At the ωB97X-D3(BJ) level, the transition state of the gas-phase abstraction Ru(C6H6)(chd) + Br → Ru(cyclo[CH2CHCHCHCHCH])(C6H6) + HBr (doublet path; chd: 1,3-cyclohexadiene) shows an abs(ν$_{imag}$) of 109 1/cm, a Σq_Hirshfeld (atoms of reactant 1) of 0.25 e and a total spin population on the atoms of the first reactant of 0.79.